First-principles data

Within HSE06, Sr on Al's site in wurtzite AlN (P63mc) (charge 0, spin 1/2, about Cs symmetry, nucleus: Al with 4 N at 1.87 to 1.90 Å, 3.2 Å from the atom with the most spin, mean of 2 alike) (remark: the isotropic part lacks core polarization) is found to have a smallest-magnitude principal value of the ²⁷Al hyperfine tensor of 0.51 MHz, a ²⁷Al principal hyperfine constant A_ii (middle in magnitude) of 0.58 MHz and a principal ²⁷Al hyperfine coupling of largest magnitude of 2.11 MHz.
The complex formed by substitutional Ga on the Al site and substitutional Mg on the Al site in theta-Al2O3 (charge +1, spin 1, on the Al site with 4 O at a mean 1.77 Å and the Al site with 6 O at a mean 1.93 Å, about C1 symmetry, nucleus: Al with 4 O at 1.73 to 1.83 Å, 3.56 Å from the atom with the most spin) was studied in HSE06 (remark: the isotropic part lacks core polarization), where its smallest-magnitude principal value of the ²⁷Al hyperfine tensor equals -9.94 MHz, its ²⁷Al principal hyperfine constant A_ii (middle in magnitude) equals -11.6 MHz and its principal ²⁷Al hyperfine coupling of largest magnitude equals -12.0 MHz.
Within HSE06, Al on La's site next to F on O's site in hexagonal La2O3 (P-3m1) (charge 0, spin 1/2, on the O site with 6 La at a mean 2.73 Å, about C1 symmetry, nucleus: Al with 4 O at 1.79 to 1.81 Å, part of the defect, 3.95 Å from the atom with the most spin) (remark: the cell is far too small for this state; the isotropic part lacks core polarization) is found to have a smallest-magnitude principal value of the ²⁷Al hyperfine tensor of 14.9 MHz, a ²⁷Al principal hyperfine constant A_ii (middle in magnitude) of 15.1 MHz and a principal ²⁷Al hyperfine coupling of largest magnitude of 16.1 MHz.